DFT results

Q: What does PET-MAD, by classical dynamics give for Mg₂ScNbO₆ (#146) (element: O, temperature: 1200, vacancies: 2) (remark: an upper limit)?
A: The log₁₀ D*(O) (value or upper bound, 1200 K, 2% O vacancies, uMLIP MD) is -7.06 cm²/s and the log10 partial ionic conductivity of oxygen at 1200 K with 2% of O sites unoccupied (MD with a universal ML force field, value or upper bound) is -1.56 S/cm.